Simulation summary

Formula	Symmetry	Case	Functional	Averaged surface energy E$_{surf}$ [J/m2]	Average of the principal surface stresses (mean of both faces, tension positive) [N/m]
rhombohedral BiNi$_2$SnO$_6$(01$\bar{1}$2) slab	#146	terminated by O over O and 2 Ni and, on the other side, terminated by 2 O over BiSn	r²SCAN	0.98	0.9
tetragonal Ca$_2$Pd$_3$GaSi$_4$(001) slab	#115	terminated by a half-occupied layer of Ca over Pd and, on the other side, terminated by a half-occupied layer of Ca over Si	r²SCAN	1.36	0.3
Nb4CoSi	P4/mcc	(001) surface, ending in CoSi over 4 Nb and, on the other side, ending in 4 Nb over CoSi	r²SCAN	2.68	2.2
tetragonal Fe$_2$AuAl$_3$(001) slab	#123	terminated by Al over Fe and, on the other side, terminated by Au over Al	r²SCAN	1.17	2.4